Relaxed structures from a DFT study of randomly placed interstitial O atoms in Ni3Al (Pm-3m); 2.9 per 100 lattice sites, begun with parallel moments

They can include metastable forms, forms that only their symmetry keeps from distorting, and reference structures, such as a clean host or a free molecule. Many lattices were held, and may come from another functional. Learned potentials proposed many of the starting structures, and made any amorphous part.

A periodic cell (52 Al, 156 Ni and 6 O atoms, net moment 25.3 μB), relaxed in PBEsol with the lattice free:
214
Lattice="0.0027 -10.6414 -7.0933 -0.0003 -7.0963 10.6428 -14.1838 0.0023 0.0019" pbc="T T T"
Al -14.178 -10.616 -7.065
Al -10.659 -10.652 -6.869
Ni -8.857 -10.67 -5.303
Ni -5.316 -10.675 -5.287
Ni -12.445 -10.636 -5.29
Ni -1.734 -10.644 -5.285
Ni -7.094 -8.998 -5.295
Ni -3.506 -8.877 -5.291
Ni 0.003 -8.86 -5.291
Ni -10.667 -8.844 -5.297
Al -10.654 -10.65 -3.559
Ni -5.299 -8.871 -3.56
Ni -12.412 -12.419 -3.54
Ni -8.872 -12.431 -3.54
Ni -5.317 -12.437 -3.536
Ni -1.755 -12.428 -3.518
Al -7.12 -10.671 -3.527
Al -14.167 -10.641 -3.504
Al -3.506 -10.628 -3.54
Ni -12.414 -8.861 -3.529
Ni -8.896 -8.876 -3.537
Ni -1.748 -8.857 -3.539
Al -14.177 -7.091 -3.536
Al -10.666 -7.081 -3.51
Al -3.512 -7.084 -3.53
Ni -12.424 -5.327 -3.538
Ni -1.757 -5.324 -3.543
Al -7.1 -7.079 -3.389
Ni -5.312 -10.642 -1.895
Ni -12.413 -14.165 -1.774
Ni -8.851 -14.169 -1.774
Ni -10.637 -12.417 -1.786
Ni -7.089 -12.439 -1.781
Ni -3.542 -12.444 -1.795
Ni 0.003 -12.437 -1.773
Ni -12.384 -10.642 -1.771
Ni -8.879 -10.647 -1.798
Ni -1.775 -10.634 -1.797
Ni -10.642 -8.863 -1.768
Ni -7.099 -8.869 -1.791
Ni -14.175 -8.837 -1.767
Ni -3.537 -8.836 -1.789
Ni -12.405 -7.084 -1.761
Ni -8.894 -7.083 -1.768
Ni -5.297 -7.064 -1.785
Ni -1.765 -7.086 -1.78
Ni -10.643 -5.317 -1.756
Ni -7.093 -5.293 -1.779
Ni -3.536 -5.307 -1.8
Ni 0 -5.321 -1.785
Ni -12.428 -3.574 -1.775
Ni -8.867 -3.571 -1.771
Ni -5.32 -3.55 -1.792
Ni -1.75 -3.547 -1.8
Al -0.01 -10.636 -0.166
Al -10.631 -14.15 -0.003
Al -7.094 -14.198 0.02
Al -3.528 -14.22 -0.005
Al -0.012 -14.195 -0.027
Ni -5.307 -12.544 -0.003
Ni -1.794 -12.45 -0.005
Ni -12.4 -12.421 -0.005
Ni -8.854 -12.429 -0.007
Al -10.602 -10.65 -0.029
Al -7.251 -10.634 -0.009
O -5.32 -10.629 0.02
Al -3.4 -10.636 -0.047
Ni -12.391 -8.851 -0.004
Ni -8.865 -8.845 -0.009
Ni -1.793 -8.817 -0.004
Ni -5.313 -8.72 -0.014
Al -10.634 -7.081 0.021
Al -7.112 -7.068 -0.028
Al 0.002 -7.068 -0.026
Al -3.527 -7.036 -0.006
Ni -12.411 -5.316 -0.003
Ni -8.869 -5.315 0.002
Ni -5.336 -5.317 0
Ni -1.751 -5.315 -0.007
Al -3.54 -3.709 0.002
Al -14.174 -3.582 0.004
Al -10.646 -3.557 0.022
Al -7.101 -3.577 0.003
Ni -12.446 -1.798 0.014
Ni -8.851 -1.804 0.006
Ni -5.442 -1.79 0.005
O -3.536 -1.781 -0.002
Ni -1.629 -1.783 0.009
Al -7.092 -0.007 0.012
Ni -7.068 -15.98 1.775
Ni -3.533 -15.982 1.76
Ni -0.021 -15.947 1.77
Ni -10.643 -15.827 1.774
Ni -12.423 -14.187 1.771
Ni -8.868 -14.167 1.778
Ni -5.29 -14.219 1.782
Ni -1.777 -14.22 1.775
Ni -0.011 -12.548 1.767
Ni -10.616 -12.415 1.77
Ni -7.085 -12.41 1.79
Ni -3.561 -12.445 1.795
Ni -12.289 -10.648 1.757
Ni -8.859 -10.644 1.784
Ni -1.917 -10.637 1.796
O -0.012 -10.639 1.766
Ni -10.613 -8.887 1.756
Ni -7.084 -8.844 1.778
Ni -3.566 -8.824 1.788
Ni -0.014 -8.736 1.756
Ni -12.435 -7.062 1.762
Ni -8.83 -7.089 1.761
Ni -5.321 -7.062 1.775
Ni -1.781 -7.059 1.776
Ni -10.637 -5.29 1.765
Ni -7.092 -5.318 1.773
Ni -3.544 -5.318 1.796
Ni -0.004 -5.315 1.774
Ni -12.424 -3.554 1.78
Ni -8.861 -3.551 1.776
Ni -5.332 -3.554 1.791
Ni -1.751 -3.556 1.795
Ni -14.163 -1.777 1.8
Ni -10.645 -1.807 1.787
Ni -7.116 -1.791 1.786
Ni -5.297 -10.638 1.918
Ni -3.528 -1.788 1.909
Al -10.63 -7.087 3.326
Al -7.08 -14.196 3.402
Al -3.522 -14.235 3.54
Ni -12.408 -12.432 3.546
Ni -1.788 -12.445 3.549
Al -10.631 -10.655 3.544
Al -7.098 -10.627 3.542
Ni -12.422 -8.871 3.532
Ni -8.84 -8.877 3.537
Ni -1.794 -8.836 3.549
Al -7.072 -7.083 3.535
Al -0.02 -7.072 3.541
Ni -12.431 -5.293 3.544
Ni -8.84 -5.297 3.538
Ni -5.326 -5.318 3.549
Al -10.641 -3.536 3.53
Al -7.092 -3.547 3.546
Al -3.519 -17.595 3.563
Ni -8.868 -15.96 3.564
Ni -5.311 -15.991 3.562
Ni -1.742 -15.969 3.561
Ni -12.436 -15.939 3.567
Al -10.655 -14.172 3.554
Al -0.008 -14.199 3.579
Ni -8.875 -12.404 3.553
Ni -5.288 -12.42 3.58
Al -3.531 -10.626 3.602
Ni -5.312 -8.842 3.575
Al -3.554 -7.072 3.557
Ni -1.773 -5.317 3.551
Al -3.545 -3.582 3.558
Al 0.001 -3.546 3.553
Al -0.014 -10.655 3.699
O -10.636 -7.087 5.188
Ni -12.416 -14.185 5.339
Ni -8.998 -14.179 5.341
O -7.086 -14.194 5.325
Ni -5.177 -14.198 5.332
Ni -1.767 -14.191 5.334
Ni -10.664 -12.414 5.328
Ni -3.509 -12.423 5.325
Ni -0.003 -12.441 5.329
Ni -7.092 -12.286 5.328
Ni -12.41 -10.668 5.322
Ni -8.863 -10.642 5.326
Ni -5.307 -10.619 5.32
Ni -1.784 -10.646 5.325
Ni -10.639 -9.002 5.326
Ni -7.07 -8.874 5.323
Ni -0.024 -8.86 5.315
Ni -3.542 -8.848 5.327
Ni -12.546 -7.084 5.318
Ni -8.726 -7.096 5.32
Ni -5.316 -7.084 5.32
Ni -1.781 -7.087 5.316
Ni -7.075 -5.308 5.324
Ni -3.545 -5.326 5.318
Ni -0.026 -5.307 5.317
Ni -10.635 -5.179 5.319
Ni -5.321 -3.58 5.322
Ni -1.778 -3.558 5.314
Ni -8.883 -12.403 7.103
Ni -5.297 -12.4 7.086
Al -10.655 -10.681 7.104
Al -3.532 -10.658 7.07
Al -0.004 -10.655 7.071
Al -7.083 -10.634 7.109
Ni -12.433 -8.883 7.093
Ni -8.856 -8.886 7.099
Ni -5.307 -8.87 7.07
Ni -1.771 -8.869 7.069
Al -10.643 -7.095 7.097
Al -7.053 -7.101 7.087
Al -3.543 -7.071 7.078
Al -0.037 -7.089 7.084
Ni -12.428 -5.3 7.089
Ni -8.851 -5.309 7.095
Ni -5.315 -5.322 7.095
Ni -1.776 -5.321 7.089
Ni -3.536 -8.87 8.734
Ni -10.651 -9.011 8.874
Ni -7.089 -8.886 8.862
Ni -0.001 -8.889 8.855
Ni -12.555 -7.085 8.865
Ni -8.736 -7.1 8.864
Ni -5.318 -7.099 8.857
Ni -1.754 -7.094 8.857
O -10.644 -7.101 9.007

A periodic cell (52 Al, 156 Ni and 6 O atoms, net moment 0.3 μB), relaxed in PBEsol with the lattice free:
214
Lattice="-10.6215 -7.0903 -3.5537 -7.0765 3.5459 10.6458 -3.5425 10.6337 -7.0987" pbc="T T T"
Al -14.02 3.539 -10.506
Ni -12.374 3.537 -8.855
Ni -10.628 5.311 -8.886
Ni -12.409 -1.731 -7.11
Ni -12.404 1.77 -7.103
Al -14.157 3.539 -7.093
Al -10.64 3.542 -7.114
Ni -12.398 5.313 -7.106
Ni -8.873 5.301 -7.111
Al -7.127 7.04 -7.118
Al -10.61 7.05 -7.11
Ni -5.348 8.695 -7.095
Ni -8.862 0.01 -5.35
Ni -8.885 3.56 -5.354
Ni -10.621 -1.742 -5.342
Ni -12.403 0.002 -5.333
Ni -14.152 1.768 -5.324
Ni -10.664 1.789 -5.345
Ni -15.918 3.531 -5.299
Ni -12.405 3.553 -5.335
Ni -17.681 5.324 -5.297
Ni -14.161 5.307 -5.322
Ni -10.639 5.311 -5.335
Ni -7.09 5.311 -5.348
Ni -8.863 7.047 -5.32
Ni -12.403 7.052 -5.318
Ni -5.325 7.054 -5.318
Ni -7.092 8.803 -5.313
Ni -3.55 8.824 -5.309
Ni -5.327 10.621 -5.206
Al -10.597 -3.515 -3.564
Ni -12.391 -1.768 -3.552
Ni -8.856 -1.772 -3.587
Al -7.054 -0.131 -3.574
Al -10.664 -0.011 -3.581
Ni -12.394 1.786 -3.557
Ni -9.007 1.802 -3.591
O -7.106 1.807 -3.566
Ni -5.19 1.809 -3.563
Al -14.154 3.537 -3.552
Al -10.655 3.589 -3.558
Ni -15.91 5.308 -3.55
Al -14.141 0.009 -3.55
Ni -15.909 1.756 -3.547
Al -3.546 3.606 -3.543
Al -7.089 3.724 -3.549
Ni -12.409 5.312 -3.549
Ni -8.88 5.32 -3.545
Ni -5.297 5.326 -3.543
Al -10.659 7.049 -3.537
Al -7.062 7.039 -3.529
Al -14.163 7.07 -3.537
Al -3.553 7.092 -3.537
Ni -8.853 8.695 -3.524
Ni -12.398 8.822 -3.522
Ni -5.313 8.826 -3.515
Al -6.947 10.618 -3.497
Ni -8.869 -0.01 -1.918
Ni -10.621 -5.291 -1.768
Ni -8.846 -3.567 -1.791
Ni -12.383 -3.514 -1.771
Ni -14.145 -1.764 -1.773
Ni -10.618 -1.791 -1.795
Ni -7.078 -1.799 -1.793
Ni -15.888 0 -1.77
Ni -12.382 0.002 -1.796
Ni -5.287 -0.005 -1.801
Ni -14.143 1.782 -1.779
Ni -10.651 1.805 -1.788
Ni -3.551 1.818 -1.786
Ni -15.9 3.542 -1.775
Ni -12.402 3.558 -1.776
Ni -8.876 3.583 -1.76
Ni -5.293 3.576 -1.754
Ni -1.787 3.602 -1.784
Ni -17.66 5.304 -1.779
Ni -14.165 5.315 -1.772
Ni -10.637 5.322 -1.76
Ni -3.539 5.341 -1.764
Ni -15.929 7.081 -1.775
Ni -12.406 7.075 -1.764
Ni -5.301 7.085 -1.752
Ni -14.175 8.841 -1.777
Ni -7.06 1.807 -1.655
Ni -7.076 5.327 -1.739
Ni -8.852 7.045 -1.743
Ni -10.624 8.812 -1.748
Ni -7.07 8.814 -1.733
Ni -8.83 10.613 -1.607
Ni -12.382 -5.306 0.024
Al -10.635 -3.56 0.008
Al -14.116 -3.529 0.013
Ni -8.851 -1.917 -0.004
Ni -12.372 -1.787 0
Ni -5.315 -1.825 -0.024
Al -14.107 0.003 -0.023
Al -10.783 0.011 0.003
O -8.876 0.006 -0.01
Al -6.951 -0.022 -0.019
Al -3.672 -0.014 -0.005
O -1.759 -0.003 -0.027
Ni -15.884 1.794 -0.007
Ni -12.389 1.802 -0.002
Ni -5.298 1.814 0.01
Ni -8.868 1.924 0.032
Ni -1.787 1.928 0.012
Al -17.678 3.554 -0.039
Al -14.145 3.566 0.004
Al -10.659 3.575 0.012
Al -7.059 3.6 0.024
Al -3.555 3.592 0.011
Ni -19.451 5.28 -0.017
Ni -15.924 5.318 -0.001
Ni -12.402 5.328 0.007
Ni -8.859 5.321 0.018
Ni -5.295 5.34 0.017
Al -17.688 7.079 0.016
Al -14.179 7.083 -0.006
Al -10.627 7.074 0.015
Al -7.07 7.076 0.041
Ni -12.409 8.836 -0.011
Ni -8.839 8.829 0.032
Ni -15.942 8.853 -0.01
Al -10.653 10.587 -0.019
Al -7.023 10.615 0.024
Ni -8.814 12.392 0.026
Ni -5.312 -0.015 1.684
Ni -10.618 12.238 1.744
Ni -12.371 -3.551 1.784
Ni -14.113 -1.772 1.775
Ni -10.619 -1.797 1.799
Ni -7.084 -1.823 1.78
Ni -15.771 0.007 1.763
Ni -12.379 0.002 1.794
Ni -14.122 1.789 1.765
Ni -10.626 1.799 1.8
Ni -7.076 1.808 1.785
Ni -3.534 1.805 1.788
Ni -17.691 1.93 1.761
Ni -19.477 3.57 1.767
Ni -15.913 3.578 1.76
Ni -12.39 3.557 1.78
Ni -8.858 3.58 1.788
Ni -5.293 3.579 1.792
Ni -17.702 5.31 1.766
Ni -14.162 5.333 1.769
Ni -10.63 5.322 1.777
Ni -7.068 5.309 1.791
Ni -15.941 7.088 1.764
Ni -12.401 7.102 1.758
Ni -8.862 7.088 1.78
Ni -14.179 8.847 1.752
Ni -10.626 8.859 1.759
Ni -7.054 8.871 1.776
Ni -15.947 10.608 1.752
Ni -12.414 10.576 1.753
Ni -8.829 10.598 1.753
Ni -8.854 -0.003 1.898
Al -7.061 7.096 3.385
Al -14.113 -3.544 3.535
Ni -15.882 -1.762 3.539
Ni -15.904 1.802 3.535
Ni -12.381 1.779 3.541
Al -14.158 3.546 3.513
Al -10.622 3.554 3.549
Ni -15.942 5.334 3.517
Ni -12.39 5.334 3.51
Ni -8.87 5.316 3.549
Al -14.163 7.121 3.517
Al -10.64 7.112 3.502
Ni -12.401 8.867 3.532
Ni -8.856 8.885 3.532
Ni -12.375 -1.781 3.55
Al -14.122 0.009 3.564
Al -10.632 -0.011 3.561
Al -7.212 -0.017 3.588
O -5.31 -0.019 3.596
Ni -8.853 1.787 3.576
Ni -5.294 1.903 3.562
Al -17.7 3.578 3.558
Al -7.096 3.554 3.554
Ni -5.268 5.308 3.556
Al -10.609 10.604 3.553
Al -17.699 0.052 3.652
Ni -14.159 5.338 5.172
Ni -15.785 -3.545 5.309
Ni -14.124 -1.77 5.32
Ni -17.681 -1.638 5.287
Ni -15.896 0.034 5.301
Ni -12.385 -0.008 5.313
Ni -8.865 -0.021 5.331
Ni -14.148 1.783 5.29
Ni -10.634 1.752 5.298
Ni -7.075 1.762 5.349
Ni -8.871 3.525 5.325
Ni -5.272 3.545 5.343
Ni -12.393 3.553 5.274
Ni -7.074 5.211 5.324
Ni -10.63 5.34 5.287
Ni -12.375 7.114 5.292
Ni -8.98 7.121 5.298
O -7.062 7.119 5.291
Ni -10.642 8.885 5.31
Al -10.684 3.518 7.006
Al -7.071 3.527 6.982
Ni -15.903 -1.743 7.086
Al -14.151 0.008 7.073
Al -10.64 -0.041 7.074
Ni -12.385 1.748 7.076
Ni -8.891 1.721 7.052
Ni -8.896 5.347 7.059
Ni -9.035 3.516 8.684
Ni -10.659 1.711 8.833
O -7.08 3.523 8.896

A periodic cell (52 Al, 156 Ni and 6 O atoms, net moment 2.9 μB), relaxed in PBEsol with the lattice free:
214
Lattice="-3.5456 10.6388 0.0012 -0.0003 -0.0016 -14.1674 -14.1648 -3.5406 -0.0007" pbc="T T T"
Ni -12.384 -1.759 -14.152
Ni -8.844 1.789 -14.152
Al -10.62 3.512 -14.156
Al -7.074 6.925 -14.152
Al -10.633 7.086 -14.152
O -7.089 8.847 -14.155
Al -14.139 -3.519 -14.129
Ni -8.868 -1.771 -14.137
Al -14.142 -0.016 -14.113
Al -10.606 0.015 -14.134
Al -7.132 0.03 -14.134
Al -3.524 0.147 -14.124
Ni -12.388 1.774 -14.123
Ni -5.335 1.784 -14.126
Ni -1.749 1.769 -14.121
Al -3.565 3.531 -14.115
Al -14.194 3.561 -14.118
Al -7.068 3.574 -14.146
Ni -15.955 5.326 -14.142
Ni -12.416 5.304 -14.15
Ni -5.29 5.314 -14.143
Ni -1.785 5.309 -14.108
Al -14.209 7.096 -14.136
Al -3.534 7.076 -14.122
Ni -8.996 8.871 -14.127
Ni -5.177 8.869 -14.14
Ni -10.628 5.304 -12.513
Ni -14.156 -1.766 -12.368
Ni -10.627 -1.756 -12.386
Ni -7.116 -1.768 -12.387
Ni -12.389 0.001 -12.377
Ni -8.859 0.007 -12.374
Ni -5.335 0.006 -12.36
Ni -1.744 0.006 -12.353
Ni -14.169 1.769 -12.381
Ni -10.621 1.773 -12.398
Ni -7.085 1.777 -12.378
Ni -3.54 1.773 -12.35
Ni -15.949 3.541 -12.371
Ni -12.418 3.545 -12.392
Ni -8.83 3.542 -12.398
Ni -5.313 3.54 -12.37
Ni -1.773 3.54 -12.369
Ni -14.209 5.323 -12.382
Ni -7.056 5.317 -12.363
Ni -3.546 5.309 -12.367
Ni -15.939 7.111 -12.377
Ni -12.431 7.093 -12.399
Ni -8.856 7.09 -12.375
Ni -5.287 7.094 -12.358
Ni -3.513 8.871 -12.362
Ni -7.077 8.877 -12.25
Al -14.143 -3.535 -10.612
Ni -12.39 -1.756 -10.622
Ni -8.887 -1.761 -10.619
Al -14.167 0.006 -10.621
Al -10.63 0.024 -10.621
Al -7.087 -0.014 -10.61
Al -3.54 0.024 -10.595
Ni -12.414 1.774 -10.624
Ni -8.83 1.768 -10.622
Ni -5.321 1.768 -10.614
Ni -1.759 1.773 -10.616
Al -10.62 3.388 -10.623
Al -14.195 3.523 -10.621
Al -7.063 3.523 -10.616
Al -3.545 3.539 -10.615
Ni -15.942 5.326 -10.618
Ni -12.538 5.324 -10.627
O -10.635 5.327 -10.618
Ni -8.73 5.309 -10.615
Ni -5.302 5.315 -10.617
Ni -1.778 5.307 -10.62
Al -14.195 7.126 -10.619
Al -7.058 7.091 -10.599
Al -3.536 7.092 -10.609
Al -10.648 7.254 -10.607
Ni -8.846 8.867 -10.592
Ni -5.297 8.874 -10.594
Ni -14.158 -1.767 -8.871
Ni -10.631 -1.758 -8.859
Ni -12.392 0.001 -8.869
Ni -8.857 0.003 -8.865
Ni -5.315 0.004 -8.855
Ni -1.759 0.005 -8.868
Ni -14.168 1.77 -8.865
Ni -7.083 1.769 -8.859
Ni -3.54 1.774 -8.866
Ni -15.948 3.547 -8.868
Ni -12.414 3.547 -8.856
Ni -5.312 3.54 -8.869
Ni -1.774 3.541 -8.871
Ni -14.201 5.325 -8.863
Ni -7.054 5.316 -8.857
Ni -3.549 5.318 -8.868
Ni -15.941 7.109 -8.861
Ni -5.306 7.096 -8.86
Ni -7.081 8.868 -8.86
Ni -3.538 8.871 -8.865
Ni -7.087 -1.765 -8.84
Ni -10.62 1.77 -8.849
Ni -8.829 3.539 -8.846
Ni -12.426 7.095 -8.84
Ni -8.835 7.087 -8.842
Ni -10.619 5.309 -8.725
Al -14.164 -3.538 -7.122
Ni -12.39 -1.764 -7.1
Ni -8.865 -1.768 -7.115
Al -14.147 -0.017 -7.136
Al -10.614 0.011 -7.116
Al -7.109 0.009 -7.116
Al -3.513 -0.005 -7.129
Ni -12.388 1.776 -7.127
Ni -8.843 1.78 -7.097
Ni -5.311 1.777 -7.123
Ni -1.771 1.77 -7.13
Al -10.613 3.512 -7.095
Al -14.186 3.565 -7.132
Al -7.064 3.55 -7.105
Al -3.57 3.555 -7.132
Ni -15.955 5.329 -7.11
Ni -12.41 5.308 -7.1
Ni -8.832 5.308 -7.08
Ni -5.315 5.324 -7.106
Ni -1.784 5.321 -7.142
Al -14.206 7.097 -7.113
Al -10.608 7.108 -7.1
Al -7.072 7.088 -7.107
Al -3.556 7.102 -7.126
Ni -8.851 8.862 -7.122
Ni -5.31 8.868 -7.108
Ni -5.31 0 -5.474
Ni -14.166 1.794 -5.474
Ni -1.792 3.535 -5.474
Ni -12.415 7.089 -5.457
Ni -14.157 -1.785 -5.36
Ni -12.371 0.01 -5.362
Ni -1.759 -0.015 -5.358
Ni -3.544 1.774 -5.363
Ni -12.384 3.525 -5.36
Ni -15.973 3.581 -5.373
Ni -14.179 5.301 -5.363
Ni -10.623 5.295 -5.356
Ni -3.577 5.351 -5.364
Ni -15.945 7.092 -5.351
Ni -8.846 7.061 -5.354
Ni -5.32 7.102 -5.351
Ni -7.081 8.848 -5.355
Ni -10.635 8.863 -5.354
Ni -3.552 8.878 -5.35
Ni -10.627 -1.757 -5.349
Ni -8.858 0.024 -5.35
Ni -10.598 1.777 -5.337
Ni -7.085 1.801 -5.347
Ni -8.837 3.55 -5.338
Ni -5.313 3.571 -5.348
Ni -7.072 5.318 -5.334
O -5.339 -0.008 -3.556
Al -3.426 -0.003 -3.57
Al -7.092 3.57 -3.552
Al -3.657 3.573 -3.552
Ni -1.941 5.503 -3.55
Al -10.516 7.044 -3.564
Al -17.676 7.09 -3.557
Al -7.059 7.056 -3.571
Al -3.613 7.159 -3.56
Ni -8.862 8.725 -3.579
Ni -5.313 8.871 -3.573
Ni -12.356 -1.78 -3.545
Ni -8.864 -1.662 -3.55
Al -13.998 -0.137 -3.547
Al -10.621 0.004 -3.546
Al -7.233 0.041 -3.549
Ni -1.761 1.656 -3.548
O -14.15 1.77 -3.542
Ni -12.246 1.802 -3.543
Ni -8.852 1.803 -3.546
Ni -5.322 1.906 -3.546
Al -10.564 3.555 -3.547
O -1.73 3.566 -3.543
Al -14.21 3.688 -3.546
Ni -12.374 5.156 -3.546
Ni -15.976 5.303 -3.547
Ni -8.844 5.303 -3.549
Ni -5.306 5.338 -3.549
Al -14.338 7.061 -3.548
O -12.433 7.062 -3.545
Ni -7.074 8.849 -1.89
Ni -7.113 -1.772 -1.751
Ni -1.74 -0.015 -1.76
Ni -10.598 1.781 -1.75
Ni -8.84 3.551 -1.754
Ni -7.073 5.318 -1.782
Ni -8.867 7.066 -1.77
Ni -5.297 7.098 -1.765
Ni -3.526 8.878 -1.753
Ni -14.153 -1.782 -1.736
Ni -10.623 -1.754 -1.741
Ni -12.368 0.011 -1.725
Ni -8.861 0.03 -1.745
Ni -7.09 1.814 -1.745
Ni -3.542 1.778 -1.749
Ni -12.386 3.528 -1.728
Ni -15.973 3.576 -1.724
Ni -5.312 3.571 -1.747
Ni -14.186 5.299 -1.725
Ni -10.626 5.293 -1.742
Ni -3.573 5.343 -1.732
Ni -15.941 7.097 -1.743
Ni -5.333 0.023 -1.635
Ni -14.163 1.795 -1.611
Ni -1.788 3.534 -1.614
Ni -12.423 7.083 -1.634
Ni -8.861 5.311 -0.009
